Computed values

V3O5F (P-1) / r²SCAN+U shifted to the HSE06 gap / computed absorption onset energy minus bandgap 0.10 eV / optical absorption edge at 10 μm⁻¹ (direct transitions only) 1.95 eV / linear absorption coefficient (direct transitions, 589 nm) 21 per μm / limiting efficiency of a 0.5-micrometre-thick solar cell based on the direct absorption spectrum 25.3 %
H2 I2 U1 (P-3m1) / r²SCAN+rVV10 shifted to the HSE06 gap / computed absorption onset energy minus bandgap 0.14 eV / optical absorption edge at 10 μm⁻¹ (direct transitions only) 3.71 eV / linear absorption coefficient (direct transitions, 589 nm) 0.00 per μm / limiting efficiency of a 0.5-micrometre-thick solar cell based on the direct absorption spectrum 6.2 %
IrIn2Ga (I41/amd) / r²SCAN shifted to the HSE06 gap / computed absorption onset energy minus bandgap 0.72 eV / optical absorption edge at 10 μm⁻¹ (direct transitions only) 1.63 eV / linear absorption coefficient (direct transitions, 589 nm) 34 per μm / limiting efficiency of a 0.5-micrometre-thick solar cell based on the direct absorption spectrum 11.5 %
YVO3 (P63cm) / r²SCAN+U shifted to the HSE06 gap / computed absorption onset energy minus bandgap 0.04 eV / optical absorption edge at 10 μm⁻¹ (direct transitions only) 3.01 eV / linear absorption coefficient (direct transitions, 589 nm) 0.00 per μm / limiting efficiency of a 0.5-micrometre-thick solar cell based on the direct absorption spectrum 14.7 %